Simulation summary

bond scission of adsorbed CHCCHCHCHCCH that gives CHCCHCHCHCC* and H* on rhodium (100) by RPBE//rev-vdW-DF2 (remark: not checked against measurements) -> energy of reaction with all species adsorbed separately 0.30 eV
the reaction cyclo[C(CH3)CH(O)CHCCH]* → cyclo[C(CH3)CCCHCH(O)]* + H* on Ir(100) by rev-vdW-DF2 (remark: not checked against measurements) -> energy of reaction with all species adsorbed separately -0.09 eV
the reaction PFO* → PO* + F* on Pt(111) by RPBE//rev-vdW-DF2 (remark: not checked against measurements) -> energy of reaction with all species adsorbed separately 0.69 eV
surface reaction HCHO* → CH2* + O* over θ-CuAl2(101) (Al/Cu termination) by r²SCAN+rVV10//rev-vdW-DF2 (remark: not checked against measurements) -> energy of reaction with all species adsorbed separately -1.46 eV
low-cristobalite SiO2(101) carrying 4.9 single (Q³) SiOH groups per 100 Å², reaction O-GaEt2* + H → O-GaEt(CH2CH2)* + H2 (hydrogen abstraction by a radical; following O-H* + GaEt3 → O-GaEt2* + C2H6; the grafted Ga is bonded to one O and one OH of the surface), simulation box cross-sectional area: 1.63 nm2 by RPBE//r²SCAN+rVV10 (remark: not checked against measurements) -> ΔE_rxn (separated reactants → separated products) -0.36 eV, ΔE_rxn from separated reactants to products still adsorbed on the surface -0.36 eV, volatile by-product desorption energy 0.00 eV
dissociation of adsorbed MoI into adsorbed Mo and I on Si-terminated Mo5Si3(110) by r²SCAN+rVV10//rev-vdW-DF2 (remark: this method puts whole depositions too far uphill) -> energy of reaction with all species adsorbed separately 0.68 eV
Ru(10-10) with 9.8×10¹⁴ F/cm² on its terrace, etch step *RuO2 + *F → RuO2F(g) (the Ru is an adatom, and takes F from the terrace), periodic surface cell, 0.92 nm² in area by r²SCAN+rVV10 (remark: not checked against measurements; r2SCAN+rVV10's magnetism here may be an artefact) -> reaction energy excluding product desorption 0.03 eV, reaction energy, final state the adsorbed product in its most stable form found -0.28 eV
clean stepped Si(001)-2×1 with rebonded SB steps, reaction SbH3(g) → SbH2* + H* (dissociative adsorption) at the two atoms of the upper terrace's last dimer (bare Si and bare Si), slab model with a 4.73 nm² lateral cell by HSE06-D3(BJ)//r²SCAN+rVV10 (remark: not checked against measurements; the steps were kept buckled, though a level form with spins is lower in some methods) -> ΔE_rxn from the separated reactants to the product -2.67 eV
clean bixbyite In2O3(111), ligand transfer O* + SOF2 → O-SOF* + F*, which hands F to a top In atom (originally bonded to 5 O), periodic surface cell, 1.78 nm² in area by ωB97M-V//r²SCAN+rVV10 (remark: not checked against measurements; a halogen has also taken the site of a surface O) -> energy of reaction at the most stable site found, referenced to the separated reactants -2.31 eV
Al(iPr-amd)(C2H5)2(ads) → Al(C2H5)2(ads) + iPr-amd(ads) on NiAl(100) with Al termination, iPr-amd: N,N'-diisopropylacetamidinate by rev-vdW-DF2 (remark: this method puts whole depositions too far uphill; a bond is so stretched that an adsorbate may be little more than its pieces) -> energy of reaction with all species adsorbed separately -0.64 eV
Si32C16O48H32 model of organosilicate glass (SiCOH) in which one bridge in four is CH2, reaction Si-C + HBr → Si-Br + H-C of one molecule with one Si-C bond, one representative site, d(Si–C) = 1.85 Å, attacked Si bound to 2 O + 2 C, leaving C to 2 H + 2 Si, ∠Si–C–X = 110°, 110°, 111° by rev-vdW-DF2 on r²SCAN+rVV10 geometries (remark: the same calculation in r2SCAN+rVV10 missed its lab check on reaction energies; the glass is a bond-switching model) -> energy of the product minus that of the free molecule plus the empty glass 0.30 eV
reaction NiCl* + H* → Ni* + HCl* on Ni/Si-terminated NiSi(010) (axes b < a < c) by optB88-vdW//rev-vdW-DF2 (remark: this method puts whole depositions too far uphill) -> energy of reaction with all species adsorbed separately 1.42 eV
the reaction Ru(C6H6)(chd)* → Ru(chd)* + C6H6* on Al/Ru-terminated RuAl(110), chd: 1,3-cyclohexadiene by r²SCAN+rVV10//rev-vdW-DF2 (remark: this method puts whole depositions too far uphill; the slab's lower magnetic state isn't used) -> energy of reaction with all species adsorbed separately -2.44 eV
hydroxylated α-Al2O3(0001) with 15.3 bridging OH/nm², reaction O-H* + O-SiHCl2* → (O)2SiHCl* + HCl (later ligand exchange; following O-H* + SiHCl3 → O-SiHCl2* + HCl; the grafted Si is bonded to one O of the surface), slab model with a 1.37 nm² lateral cell by ωB97M-V//r²SCAN+rVV10 (remark: not checked against measurements) -> reaction energy to separated products at the most favorable site found 0.45 eV
amorphous HfO2, reaction Hf-O + H2S → Hf-SH + H-O of one molecule with one Hf-O bond, at one 2.12 Å bond picked for a low transition state, with the attacked Hf bonded to 7 O, and the leaving O to 3 Hf at angles of 103° and 141° to the bond by PBE0-D3(BJ) on r²SCAN+rVV10 geometries (remark: the same calculation in r2SCAN+rVV10 missed its lab check on reaction energies; a learned potential made the glass; other bonds change too; the search is unsure in glasses with a metal; the attacked bond doesn't fully break) -> energy of the product minus that of the free molecule plus the empty glass 0.34 eV
SiH2Cl2* → SiHCl2* + H* on Cl-precovered Co/Si-terminated CoSi(100) (8.5 Cl/nm²), slab area 1.17 × 10⁻¹⁴ cm² per cell by rev-vdW-DF2 (remark: not checked against measurements; the surface itself rearranges; it may split as it lands) -> energy of reaction with all species adsorbed separately 0.84 eV